1. InGaZnO4 (amorphous, quench rate = 270 K/ps), Zn atom (bonded to 4 O at 1.92 to 2.03 Å), non-defective cell, melt-quench realization 3: HSE06 on r²SCAN geometries (remark: such values missed their lab check; a learned potential made the glass) ⁶⁷Zn quadrupole coupling constant (C_Q) 20.9 MHz